First-principles data

Task: estimate the PBEsol ΔSCF on r²SCAN+rVV10 geometries result for a Cl atom (in Cl3W; bonded to W) of reacted WCl6 (split into Cl3W (on Si and Ti) and 3 × Cl (on Ti)) on bare, unpassivated (001) surface of the C54 polymorph of TiSi2 (coverage 0.64 per nm²) (remark: not checked against measurements; the thin slab distorts; the surface is metastable, as it has a lower form; other products may be lower; a charge-transfer final state, so the main line may lie higher).
Answer: Cl 2p3/2 binding energy shift relative to Cl bonded to W in gas-phase WCl6 (work function of the adsorbate-free surface added) -3.97 eV

Q: What does PBEsol with a finer k-mesh on r²SCAN+rVV10 geometries give for the short-circuited Mo(110)/Pca2_1-Hf0.5Zr0.5O2(001)/Mo(110) heterostructure (8 cation planes thick, ordered alloy, bcc Mo strained to fit the film, abrupt single-domain model, polarization counted from cubic fluorite, polarized from bottom to top, with one added H atom between cation planes 4 and 5 from the bottom, one per 79 Å², neutral cell) (remark: not checked against measurements; includes a change in the film far from the defect)?
A: The formation energy of the added H, relative to H2 at 0 K, uncorrected is 1.03 eV.

Task: estimate the r²SCAN+rVV10 result for CoCp2 adsorbed on bare β-Si3N4(0001) (coverage 0.67 per nm², intact) (remark: partly dissociated, with a bond stretched by over 18%; the surface is metastable, as it has a lower form).
Answer: distortion energy of the surface on adsorption 2.40 eV, deformation energy of the adsorbate 6.15 eV, adsorbate-surface interaction energy E_int at the adsorbed geometry -12.75 eV and nonlocal dispersion contribution to the adsorption energy -0.75 eV

Q: What does HSE06 on r²SCAN geometries give for an O atom (neighbours Zn at 1.93 Å (which has 4 O), Zn at 1.96 Å (4 O), In at 2.03 Å (5 O); 3.91 Å from the defect) at an O vacancy holding one H (charge +1; as H on metal; the missing O was bonded to 1 In and 2 Zn; nearest metals Zn at 1.9 Å, Zn at 1.9 Å, In at 2.8 Å, Ga at 3.2 Å and Ga at 3.4 Å) in amorphous 1:1:2 indium-gallium-zinc oxide (remark: such values missed their lab check; a learned potential made the glass)?
A: The ¹⁷O C_Q is 5.02 MHz and the EFG asymmetry parameter η is 0.61.